Computed values

We ran LAK + Landauer transport on interstitial C at the asymmetric 64° grain boundary (8 -9 1 12)/(3 2 -5 -18) in hcp Ru (site ranked 2 of 106 from the most stable by a learned potential, 0.8 solute atoms per nm²) (remark: the same calculation in r2SCAN missed its lab check on pure metals' clean boundaries) and found that its excess specific resistance relative to the clean boundary is 0.019 fΩ m², its resistance-area product is 0.717 fΩ m², its R̄ (incident from (8 -9 1 12) grain) is 54.5 %, its R̄ (incident from (3 2 -5 -18) grain) is 56.4 % and its Landauer conductance per unit area is 0.7724 ×10¹⁵ S/m².
When Sn on the Ni site at the (110) twin boundary in MnP-type NiSi (areal solute density 2.94 atoms/nm²) is calculated with PBEsol + Landauer transport (remark: the same calculation in r2SCAN missed its lab check on pure metals' clean boundaries; the solute changed the boundary's structure; may not be converged), the excess specific resistance relative to the clean boundary is 0.44 fΩ m², the resistance-area product is 1.59 fΩ m², the average reflection probability R is 49.5 % and the Landauer conductance per unit area is 0.3113 ×10¹⁵ S/m².
When the Σ7(321)[-111] symmetric tilt GB of CsCl-type NiAl with S replacing Ni (areal solute density 1.09 atoms/nm²) is calculated with LAK + Landauer transport (remark: the same calculation in r2SCAN missed its lab check on pure metals' clean boundaries; may not be converged), the excess specific resistance relative to the clean boundary is 0.272 fΩ m², the resistance-area product is 1.06 fΩ m², the average reflection probability R is 52.6 % and the Landauer conductance per unit area is 0.4947 ×10¹⁵ S/m².
We ran PBEsol + Landauer transport on the W-doped Σ5 (310)[001] symmetric tilt grain boundary in bcc Mo (on Mo sites, solute coverage 1.27 atoms/nm²) (remark: the same calculation in r2SCAN missed its lab check on pure metals' clean boundaries; the solute hardly binds there; the solute's site lies off the boundary plane; may not be converged) and found that its excess specific resistance relative to the clean boundary is 0.001 fΩ m², its resistance-area product is 0.638 fΩ m², its average reflection probability R is 44.7 % and its Landauer conductance per unit area is 0.7000 ×10¹⁵ S/m².
We ran PBEsol + Landauer transport on phosphorus substituted on the Cu sublattice at the symmetric (101)[010] tilt grain boundary in θ-CuAl2 (areal solute density 4.34 atoms/nm²) (remark: the same calculation in r2SCAN missed its lab check on pure metals' clean boundaries; a lower structure of the clean boundary exists; the solute hardly binds there; the solute's site lies off the boundary plane; the solute changed the boundary's structure; may not be converged) and found that its excess specific resistance relative to the clean boundary is 0.323 fΩ m², its resistance-area product is 0.961 fΩ m², its average reflection probability R is 49.3 % and its Landauer conductance per unit area is 0.5133 ×10¹⁵ S/m².
We ran PBEsol + Landauer transport on W at the Σ9 (221)[1-10] symmetric tilt grain boundary in fcc Cu (on Cu sites, solute coverage 1.3 atoms/nm²) (remark: the same calculation in r2SCAN missed its lab check on pure metals' clean boundaries; may not be converged) and found that its excess specific resistance relative to the clean boundary is 0.368 fΩ m², its resistance-area product is 0.615 fΩ m², its average reflection probability R is 41.2 % and its Landauer conductance per unit area is 0.6703 ×10¹⁵ S/m².
We ran PBEsol + Landauer transport on P solute at the fcc Rh Σ5 (001) twist boundary (interstitial solute, 2.77×10¹⁴ atoms/cm²) (remark: the same calculation in r2SCAN missed its lab check on pure metals' clean boundaries; the solute changed the boundary's structure; the functionals differ widely on the added resistance; may not be converged) and found that its excess specific resistance relative to the clean boundary is 0.032 fΩ m², its resistance-area product is 0.454 fΩ m², its average reflection probability R is 51.7 % and its Landauer conductance per unit area is 1.140 ×10¹⁵ S/m².
When the Cl-on-Al substitutional defect at a CsCl-type RuAl Σ5 (310)[001] symmetric tilt CSL boundary (areal solute density 3.55 atoms/nm²) is calculated with LAK + Landauer transport (remark: the same calculation in r2SCAN missed its lab check on pure metals' clean boundaries; the functionals differ widely on the added resistance), the excess specific resistance relative to the clean boundary is 0.23 fΩ m², the resistance-area product is 2.79 fΩ m², the average reflection probability R is 78.4 % and the Landauer conductance per unit area is 0.2811 ×10¹⁵ S/m².
When the sulfur-containing Σ = 3 (111)[1-10] symmetrical tilt (coherent twin) boundary in face-centred cubic Ir (on Ir sites, solute coverage 5.21 atoms/nm²) is calculated with PBEsol+SOC + Landauer transport (remark: the same calculation in r2SCAN missed its lab check on pure metals' clean boundaries; may not be converged), the excess specific resistance relative to the clean boundary is 0.497 fΩ m², the resistance-area product is 0.634 fΩ m², the average reflection probability R is 53.5 % and the Landauer conductance per unit area is 0.8440 ×10¹⁵ S/m².
When S at the asymmetric 61.9° grain boundary (1 -5 5)/(-7 -1 1) (Σ17) in fluorite CoSi2 (lowest arrangement found, 3.96 solute atoms per nm²) is calculated with PBEsol + Landauer transport (remark: the same calculation in r2SCAN missed its lab check on pure metals' clean boundaries; the solute changed the boundary's structure; may not be converged), the excess specific resistance relative to the clean boundary is -0.27 fΩ m², the resistance-area product is 2.59 fΩ m², the R̄ (incident from (1 -5 5) grain) is 67.7 %, the R̄ (incident from (-7 -1 1) grain) is 67.4 % and the Landauer conductance per unit area is 0.2608 ×10¹⁵ S/m².
We ran LDA + Landauer transport on Mn substituting for Si at the (011) twin boundary in C54 TiSi2 (3.53 solute atoms per nm², with a the shortest axis and c the longest) (remark: the same calculation in r2SCAN missed its lab check on pure metals' clean boundaries; what a magnetic solute adds depends strongly on the functional; the functionals differ on the solute's moment; may not be converged) and found that its excess specific resistance relative to the clean boundary is 1.08 fΩ m², its resistance-area product is 1.87 fΩ m², its average reflection probability R is 53.3 % and its Landauer conductance per unit area is 0.2847 ×10¹⁵ S/m².
We ran r2SCAN + Landauer transport on Mn on the Sc site at the Σ5 (210)[001] symmetric tilt grain boundary of L1_2 Al3Sc (areal solute density 2.68 atoms/nm²) (remark: this method missed its lab check on pure metals' clean boundaries; what a magnetic solute adds depends strongly on the functional; may not be converged) and found that its excess specific resistance relative to the clean boundary is 0.42 fΩ m², its resistance-area product is 1.96 fΩ m², its average reflection probability R is 53.0 % and its Landauer conductance per unit area is 0.2709 ×10¹⁵ S/m².